Computed values

* SrAuO₂ (space group R3̄m, rhombohedral): r2SCAN meta-GGA density of states within about 0.2 eV of the Fermi energy 1.561 states/eV per atom, mean Fermi velocity ⟨v_F⟩ 1.311 10⁵ m/s, modulus of rigidity (Hill average) 13.43 GPa, VRH-averaged elastic modulus E 37.60 GPa, elastic constant C11 78.73 GPa, elastic constant C12 36.55 GPa
* Sc₂SiSe (space group R3̄m, rhombohedral): RPA@r2SCAN ΔE_f -1.25 eV atom⁻¹
* Sr3Ga2As4 (space group C2/m): PET-OMAD-S (machine-learned potential) (remark: without LO-TO splitting) highest Γ-point phonon frequency 248 cm⁻¹
* PdPt2Al (space group P4/mmm): r2SCAN meta-GGA elastic constant C13 187.5 GPa, elastic constant C33 293.5 GPa, elastic constant C44 106.8 GPa, Poisson's ratio (Hill) 0.334, longitudinal wave velocity of the polycrystalline aggregate 4.776 km s⁻¹, v_t (polycrystal) 2.385 km s⁻¹
* ZrPd₈ (space group I4/mmm, tetragonal): EAM (force field) frequency of the lowest Γ-point optical mode (negative values denote imaginary frequencies) 86.95 cm⁻¹
* CoPdAu₂Sn₄ (space group C2/m, monoclinic), -0.8% biaxial strain in the (100) plane: r2SCAN meta-GGA lattice parameter a 13.00 Å, lattice parameter b 4.126 Å, c 7.179 Å, density ρ 10.66 g/cm^3, mean distance to the closest neighbouring atom 2.644 Å, shortest center-to-vertex distance in the Au coordination polyhedron 2.692 Å
* Ag₇AuCd₂Sb (space group Cm, monoclinic): r2SCAN meta-GGA density ρ 10.57 g/cm^3, mean distance to the closest neighbouring atom 2.882 Å, lattice parameter a 14.95 Å, lattice parameter b 4.262 Å, c 6.672 Å, β (conventional cell) 106.4 degrees
* VZrCN (space group R3m, rhombohedral), -0.5% uniaxial strain along [0001]: GGA-PBEsol computed electronic band gap 0.00 eV
* GaAl3P4 (space group Pmm2), +1.5% biaxial strain in the (100) plane: QSGW computed electronic band gap 2.38 eV
* ordered PbS₀.₅Te₀.₅ (space group R3̄m, rhombohedral): SevenNet-l3i5 (machine-learned potential) K_0 42 GPa
* SrPd2GaP (space group I4mm): SevenNet-l3i5 (machine-learned potential) ΔE_f -0.80 eV atom⁻¹
* MnMo₅ (space group Cmmm, orthorhombic): PET-OMat-S (machine-learned potential) (remark: not the ground state; without LO-TO splitting) highest Γ-point phonon frequency 252 cm⁻¹
* Pr2Zr2O5S2 (space group I4/mmm), at 5 GPa: TASK computed electronic band gap 0.53 eV
* beta-Ti₃Au: PBEsol+DMFT largest paramagnetic-state d-shell local moment at long times 0.210 Bohr magnetons, largest instantaneous d-shell magnetic moment 1.665 Bohr magnetons, quasiparticle mass enhancement 1.223
* CoNi₄Ag₃ (space group Cmm2, orthorhombic), on the lattice of CoNi4Cu3: GGA-PBEsol mean distance to the closest neighbouring atom 2.345 Å, average distance from the Ag site to its 12 nearest neighbors 2.498 Å
* GaBr₂I (space group C2/m, monoclinic): r2SCAN meta-GGA (remark: doubtful: it includes the strain energy of another functional's geometry) ΔE_f -0.90 eV atom⁻¹